SOGGA11-X gives Cu2TlBSe4 (I-4, tetragonal) (remark: doubtful: it includes the strain energy of another functional's geometry) a ΔH_mix relative to CuBSe2 (I-42d) and CuTlSe2 (I-42d) of 19.50 meV atom⁻¹.